double perovskite Pr₂MgIrO₆
functional: r²SCAN
remark: 4f levels left out; 4f moments left out
bandgap pressure coefficient α_P: -7.1 meV/GPa
calculated volume deformation potential of the band gap a_V: 1.18 eV
calculated dE_g^dir/d ln V: 1.06 eV
logarithmic volume derivative of the magnetic moment: 0.09
modulus of hydrostatic compression: 167 GPa

Ba2SmInSe5 (Cmc21)
functional: r2SCAN+rVV10
bulk elastic modulus: 40 GPa